DFT results

wurtzite GaN (P6_3mc, No. 186), Li_{Ga}, charge -1, spin 1/2, about C3v symmetry, nucleus: Ga with 4 N at 1.88 to 1.97 Å, 3.87 Å from the atom with the most spin, mean of 6 alike by r2SCAN on HSE06 geometries (remark: the isotropic part lacks core polarization; in a test radical the isotropic part was over 25% off the all-electron value) → ⁶⁹Ga isotropic hyperfine coupling -7.36 MHz, b(⁶⁹Ga) (axial hf term, A∥ = a + 2b) 0.32 MHz
β-Ga2O3 (C2/m), vacancy of Ga, charge +2, spin 3/2, on the Ga site with 4 O at a mean 1.84 Å, about C1 symmetry, nucleus: Ga with 4 O at 1.83 to 1.87 Å, 6.17 Å from the atom with the most spin, mean of 2 alike by PBEsol on HSE06 geometries (remark: a lower, rearranged state exists; the state is in doubt; the ground state is unsure; the isotropic part lacks core polarization) → ⁶⁹Ga isotropic hyperfine coupling -13.9 MHz, b(⁶⁹Ga) (axial hf term, A∥ = a + 2b) 0.41 MHz
InGaZnO4 (P2/m, No. 10), O_{i}-Ga_{Zn} complex, Ga and Zn ordered in rows, charge 0, spin 1/2, about C1 symmetry, nucleus: Ga with 5 O at 1.81 to 2.18 Å, 1.81 Å from the atom with the most spin by PBEsol on HSE06 geometries (remark: this charge is never the stable one; the isotropic part lacks core polarization) → ⁶⁹Ga isotropic hyperfine coupling -62.5 MHz, b(⁶⁹Ga) (axial hf term, A∥ = a + 2b) -0.60 MHz
zinc-blende GaAs (F-43m, No. 216), As_{i}, charge 0, spin 1/2, about Cs symmetry, nucleus: Ga with 5 As at 2.44 to 2.72 Å, 2.72 Å from the atom with the most spin, mean of 2 alike by DD-PBE0 on HSE06 geometries (remark: the isotropic part lacks core polarization) → ⁶⁹Ga isotropic hyperfine coupling -59.1 MHz, b(⁶⁹Ga) (axial hf term, A∥ = a + 2b) -2.59 MHz
zinc-blende GaP (F-43m), interstitial H, charge 0, spin 1/2, about C3v symmetry, nucleus: Ga with 4 P at 2.35 to 2.38 Å and 1 H at 2.53 Å, 3.9 Å from the atom with the most spin, mean of 3 alike by DD-PBE0 on HSE06 geometries (remark: this charge is never the stable one; the isotropic part lacks core polarization) → ⁶⁹Ga isotropic hyperfine coupling 238 MHz, b(⁶⁹Ga) (axial hf term, A∥ = a + 2b) 7.70 MHz
alpha-quartz SiO2 (P3_221, No. 154), N_{O}-Ga_{Si} complex, charge 0, spin 1, about C1 symmetry, nucleus: Ga with 3 O at 1.76 to 1.77 Å and 1 N at 2.00 Å, part of the defect, 2.0 Å from the atom with the most spin by r2SCAN on HSE06 geometries (remark: the isotropic part lacks core polarization; in a test radical the isotropic part was over 25% off the all-electron value) → ⁶⁹Ga isotropic hyperfine coupling -54.3 MHz, b(⁶⁹Ga) (axial hf term, A∥ = a + 2b) 0.89 MHz